Simulation summary

Y2Ni2AlGa3 in No. 8; DFT-PBEsol; longitudinal sound velocity vl (polycrystalline): 5.178 km s⁻¹; polycrystalline transverse sound velocity: 2.918 km s⁻¹; Debye temperature derived from elastic moduli: 376.8 K
KTaO3 in No. 221; DFT-PBEsol; longitudinal sound velocity vl (polycrystalline): 7.305 km s⁻¹; polycrystalline transverse sound velocity: 4.282 km s⁻¹; Debye temperature derived from elastic moduli: 605.6 K; vs experiment: Debye temperature = 594 K (cubic perovskite, from elastic constants, low-temperature limit)
In5GaN3PAs2 in No. 8; PET-OMAD-S (machine-learned potential); longitudinal sound velocity vl (polycrystalline): 4.602 km s⁻¹; polycrystalline transverse sound velocity: 2.314 km s⁻¹; Debye temperature derived from elastic moduli: 284.2 K
Nb4PdPt3Ge4 in No. 6; DFT-PBEsol; longitudinal sound velocity vl (polycrystalline): 5.043 km s⁻¹; polycrystalline transverse sound velocity: 2.407 km s⁻¹; Debye temperature derived from elastic moduli: 321.9 K
MnCr2TaO8 in No. 65; DFT-PBEsol (remark: not the ground state); longitudinal sound velocity vl (polycrystalline): 7.533 km s⁻¹; polycrystalline transverse sound velocity: 3.997 km s⁻¹; Debye temperature derived from elastic moduli: 617.6 K
Ca3Bi3As2PSe2S in P1; DFT-PBEsol; longitudinal sound velocity vl (polycrystalline): 4.110 km s⁻¹; polycrystalline transverse sound velocity: 2.384 km s⁻¹; Debye temperature derived from elastic moduli: 267.3 K
Sr3CaPt2Pd in No. 160; DFT-PBEsol; longitudinal sound velocity vl (polycrystalline): 3.276 km s⁻¹; polycrystalline transverse sound velocity: 1.708 km s⁻¹; Debye temperature derived from elastic moduli: 191.3 K
Nb8NiPt3 in No. 12; DFT-PBEsol; longitudinal sound velocity vl (polycrystalline): 5.164 km s⁻¹; polycrystalline transverse sound velocity: 2.476 km s⁻¹; Debye temperature derived from elastic moduli: 327.6 K
MnPt3Cu in No. 63; DFT-PBEsol (remark: not the ground state); longitudinal sound velocity vl (polycrystalline): 4.471 km s⁻¹; polycrystalline transverse sound velocity: 2.244 km s⁻¹; Debye temperature derived from elastic moduli: 312.1 K
Be3HgTe2S2 in No. 35; DFT-PBEsol; longitudinal sound velocity vl (polycrystalline): 4.420 km s⁻¹; polycrystalline transverse sound velocity: 2.394 km s⁻¹; Debye temperature derived from elastic moduli: 290.4 K
Ba2MgMoO6 in No. 225; PET-MAD-S 1.6 (machine-learned potential); longitudinal sound velocity vl (polycrystalline): 6.209 km s⁻¹; polycrystalline transverse sound velocity: 3.640 km s⁻¹; Debye temperature derived from elastic moduli: 507.7 K
K2TeI2Br2 in No. 69; DFT-PBEsol; longitudinal sound velocity vl (polycrystalline): 2.137 km s⁻¹; polycrystalline transverse sound velocity: 1.144 km s⁻¹; Debye temperature derived from elastic moduli: 113.2 K